DFT-HSE06 gives Sr2SiTe2S2 in P21/m, #11 a theoretical Eg^dir of 2.13 eV.

DFT-r2SCAN predicts that the (010) face of Ag2BeSiS4 in Pc, #7 (remark: on (010), C next to Be, H to S) has a r2SCAN CH4(g) dissociative chemisorption barrier of 1.768 eV, a DFT-r2SCAN reaction barrier for CH4 dissociation from the adsorbed molecular precursor of 1.87 eV, a DFT-r2SCAN transition-state energy for bond cleavage in CH4 of 1.77 eV and a dissociative chemisorption energy of CH4 with fragments on neighbouring sites at the r²SCAN level of 1.30 eV.

DFT-r2SCAN predicts that AuZn5 in P-62m, #189 has a cell volume per atom of 14.5 Å3/atom.

DFT-r2SCAN gives BaCa11(O2)6F12 in P1, #1 a cell volume per atom of 13.5 Å3/atom.

DFT-r2SCAN gives Co16Ru47Hg in Cm, #8 a bulk modulus B of 282 GPa.

DFT-r2SCAN predicts that the (101) face of YZr3N4 in C2/m, #12 has an E_vac − EF of 1.86 eV.

r2SCAN+rVV10 gives the (2-1-12) surface of Co2SbO6 in P-31m an E_surf of 1.87 J m-2.

DFT-r2SCAN predicts that Ti7Co3 in P63mc, #186 has a modulus of elasticity in shear of 32 GPa and an E of 88 GPa.

r2SCAN+rVV10 predicts that KTlSnSe5 in I4/mcm, #140 has a formation energy per atom of -0.56 eV/atom.

DFT-HSE06 gives Sr2GaGeP in Cmc21, #36 a formation energy per atom of -0.73 eV/atom.

DFT-r2SCAN predicts that Li2Ga2GeS6 in Fdd2, #43 has a formation energy per atom of -0.94 eV/atom.

DFT-HSE06 predicts that Zn2SiTe4 in I-4, #82 has a formation energy per atom of -0.38 eV/atom.

G₀W₀@r2SCAN (with r2SCAN's spin-orbit coupling added) predicts that Ra3Se2O9 in P63/mmc, #194 has a theoretical minimum direct band gap (G0W0+SOC) of 4.57 eV and a theoretical energy of the minimum direct gap above Eg in G₀W₀ with SO coupling of 0.00 eV.

r2SCAN, harmonic predicts that ZnSc2Se4 spinel has a lowest zone-center optical phonon frequency from r2SCAN (imaginary modes shown as negative) of 75 cm-1, a maximum Γ-point phonon frequency ω_max (r²SCAN, no non-analytic term correction) of 308 cm-1, an ω_min at cell-doubling q-points (r2SCAN, negative if imaginary) of 48 cm-1, a r2SCAN imaginary soft-mode frequency (most negative value, 0 if none) of 0 cm-1, an ω_max (r2SCAN) of 309 cm-1 and a mean vibrational frequency from the r²SCAN functional of 159 cm-1.

DFT-r2SCAN gives KAlSe2 in I4/mcm a cell volume per atom of 26.2 Å3/atom.

r2SCAN+rVV10 gives BaAu2Bi2 in P21/m, #11 a bulk modulus B of 64 GPa.